Calculated properties

## CsNa₂YBi₂ in Pmmn, #59
DFT (r2SCAN) results
enthalpy of formation: -0.70 eV/atom